First-principles data

When a BaN<sub>2</sub>V(0 4 1) slab (Cmce) (outermost layer Ba, subsurface a half-occupied layer of N and 2 N, from the bulk band edges) is calculated with HSE06, the valence band maximum below the vacuum level is 2.02 eV.

We ran HSE06 on a K<sub>4</sub>Mo<sub>4</sub>O<sub>16</sub>Th(1 0 1) slab (I4<sub>1</sub>/a) (outermost layer O (out of KO), subsurface K (out of KMo), Mo (out of KMo), 2 O, O, O, K (out of KO) and 2 O, from the bulk band edges) and found that its valence band maximum below the vacuum level is 7.78 eV.

When an InPS<sub>4</sub>(1 0 0) slab (I-4) (outermost layer S, subsurface S and InP, from the bulk band edges) is calculated with r²SCAN, the valence band maximum below the vacuum level is 6.69 eV.

We ran r²SCAN on the (102) surface of AgTaF6 (P42/mcm) (ending in F over F and F, from the bulk band edges) and found that its valence band maximum below the vacuum level is 7.85 eV.

When a Br<sub>7</sub>P(1 1 1) slab (Pnma) (outermost layer Br, subsurface Br and 2 Br, from the bulk band edges) is calculated with HSE06, the valence band maximum below the vacuum level is 6.77 eV.

When the HfIn2CaO6(01-12) surface (R3, #146) (terminated by 2 O, with CaHf beneath, from the bulk band edges) is calculated with HSE06, the valence band maximum below the vacuum level is 6.37 eV.

When a wolframite-type MnMoO<sub>4</sub>(1 1 0) slab (outermost layer 2 O, subsurface MnMo, from the bulk band edges) is calculated with r²SCAN+U, the valence band maximum below the vacuum level is 6.92 eV.

We ran r²SCAN on a Ba<sub>4</sub>HfO<sub>12</sub>Ru<sub>3</sub>(10-11) slab (R-3m) (outermost layer Hf, subsurface Ba, from the bulk band edges) and found that its valence band maximum below the vacuum level is 3.63 eV.

When a titanite-type CaGe<sub>2</sub>O<sub>5</sub>(1 0 0) slab (C2/c) (outermost layer O, subsurface O and CaGe<sub>2</sub>O, from the bulk band edges) is calculated with r²SCAN, the valence band maximum below the vacuum level is 7.21 eV.

When a trirutile O<sub>6</sub>Ta<sub>2</sub>V(1 0 0) slab (outermost layer 2 O, subsurface O, from the bulk band edges) is calculated with r²SCAN+U, the valence band maximum below the vacuum level is 5.89 eV.

When a BeCd<sub>2</sub>O<sub>3</sub>(3 1 0) slab (Cmc2<sub>1</sub>) (outermost layer O, subsurface Cd, from the bulk band edges) is calculated with HSE06, the valence band maximum below the vacuum level is 6.20 eV.

We ran HSE06 on a skutterudite Co<sub>2</sub>Ge<sub>3</sub>S<sub>3</sub>(10-11) slab (R-3) (outermost layer GeS<sub>2</sub>, subsurface Ge, from the bulk band edges) and found that its valence band maximum below the vacuum level is 4.85 eV.

When a F<sub>6</sub>LiNb(10-14) slab (R-3) (outermost layer a half-occupied layer of F, subsurface a half-occupied layer of F and LiNbF<sub>2</sub>, from the bulk band edges) is calculated with r²SCAN, the valence band maximum below the vacuum level is 10.84 eV.

We ran HSE06 on a half-Heusler NiSnTi(1 0 0) slab (outermost layer Ni, subsurface TiSn, from the bulk band edges) and found that its valence band maximum below the vacuum level is 4.30 eV.

When a BaO<sub>17</sub>Sc<sub>4</sub>Si<sub>5</sub>(0 0 1) slab (P2<sub>1</sub>/m) (outermost layer 2 O, subsurface Ba (out of BaO<sub>2</sub>), 2 O, 2 Si, Sc<sub>2</sub>O<sub>2</sub>, 2 O, 2 O (out of BaO<sub>2</sub>) and Si, from the bulk band edges) is calculated with HSE06, the valence band maximum below the vacuum level is 8.21 eV.

We ran HSE06 on an InPO<sub>4</sub>·2H<sub>2</sub>O(0 0 1) slab (P2<sub>1</sub>/c) (outermost layer H (out of OH<sub>2</sub>), subsurface OH (out of OH<sub>2</sub>), O, O, P, InOH, O<sub>2</sub>H, O<sub>2</sub>H, InOH, P, O, O and OH<sub>2</sub>, from the bulk band edges) and found that its valence band maximum below the vacuum level is 9.03 eV.

When a BP<sub>2</sub>Rb<sub>3</sub>(1 1 0) slab (C2/c) (outermost layer RbP, subsurface Rb, from the bulk band edges) is calculated with HSE06, the valence band maximum below the vacuum level is 3.20 eV.

When a Ba<sub>3</sub>MgNb<sub>2</sub>O<sub>9</sub>(10-10) slab (P-3m1) (outermost layer a half-occupied layer of BaMgO, subsurface 2 O, from the bulk band edges) is calculated with HSE06, the valence band maximum below the vacuum level is 5.60 eV.

We ran r²SCAN+U on a Fe<sub>4</sub>Mg<sub>3</sub>O<sub>24</sub>V<sub>6</sub>(0 1 0) slab (P-1) (outermost layer O (out of FeO<sub>3</sub>), subsurface FeO<sub>2</sub> (out of FeO<sub>3</sub>) and V, from the bulk band edges) and found that its valence band maximum below the vacuum level is 7.74 eV.

We ran r²SCAN on a KO<sub>4</sub>Re(0 0 1) slab (I4<sub>1</sub>/a) (outermost layer 2 O, subsurface KRe, from the bulk band edges) and found that its valence band maximum below the vacuum level is 8.04 eV.

When the (110) surface of AgCd2InS4 (I-42m) (ending in AgInS2 over Cd2S2, from the bulk band edges) is calculated with r²SCAN+rVV10, the valence band maximum below the vacuum level is 6.00 eV.

We ran r²SCAN on the (001) surface of chalcopyrite ZnGeP2 (I-42d) (ending in half a plane of P over ZnGe, from the bulk band edges) and found that its valence band maximum below the vacuum level is 5.55 eV.

When a CuO<sub>6</sub>RhSr<sub>3</sub>(0 1 0) slab (C2/c) (outermost layer Sr<sub>2</sub>O<sub>2</sub>, subsurface Sr, from the bulk band edges) is calculated with r²SCAN, the valence band maximum below the vacuum level is 2.81 eV.

We ran r²SCAN on a CaCuO<sub>2</sub>(0 0 1) slab (Cmmm) (outermost layer a half-occupied layer of Ca, subsurface CuO<sub>2</sub>, from the bulk band edges) (remark: The ionisation energy lies outside the usual range, so it may be wrong) and found that its valence band maximum below the vacuum level is 1.19 eV.

We ran HSE06 on an AlNaP<sub>2</sub>S<sub>6</sub>(1 1 0) slab (Fdd2) (outermost layer 2 S (out of 6 S), subsurface 4 S (out of 6 S) and P, from the bulk band edges) and found that its valence band maximum below the vacuum level is 7.28 eV.

When an AsCs<sub>3</sub>Se<sub>4</sub>(0 1 1) slab (Pnma) (outermost layer a half-occupied layer of Se, subsurface Se, from the bulk band edges) is calculated with r²SCAN+rVV10, the valence band maximum below the vacuum level is 5.12 eV.

When an As<sub>2</sub>SSe<sub>2</sub>(0001) slab (R-3m) (outermost layer Se, subsurface As, from the bulk band edges) is calculated with r²SCAN+rVV10, the valence band maximum below the vacuum level is 5.20 eV.

We ran HSE06 on the C12H8MnN4S2 (010) surface (C2/c) (4 H (out of MnH4S2) termination above 2 C, 2 C, 2 C, 2 C, 2 H, C2N2, 2 H, MnS2 (out of MnH4S2) and 2 C, from the bulk band edges) and found that its valence band maximum below the vacuum level is 3.93 eV.

We ran HSE06 on the (101) surface of MgZnSi2P4 (I-4) (ending in half a plane of P over Zn, from the bulk band edges) and found that its valence band maximum below the vacuum level is 6.41 eV.

We ran r²SCAN+rVV10 on an orthorhombic GeS<sub>2</sub>(1 0 0) slab (outermost layer a half-occupied layer of Ge, subsurface S, from the bulk band edges) and found that its valence band maximum below the vacuum level is 6.77 eV.

When a BeSe<sub>2</sub>Zn(1 0 0) slab (Pna2<sub>1</sub>) (outermost layer BeSe2Zn, subsurface BeSe2Zn, from the bulk band edges) is calculated with HSE06, the valence band maximum below the vacuum level is 6.36 eV.

We ran r²SCAN+rVV10 on an As<sub>2</sub>Ca<sub>2</sub>OSr<sub>2</sub>(1 1 0) slab (I4/mmm) (outermost layer a half-occupied layer of Ca, subsurface Sr<sub>2</sub>As<sub>2</sub>O, from the bulk band edges) and found that its valence band maximum below the vacuum level is 2.56 eV.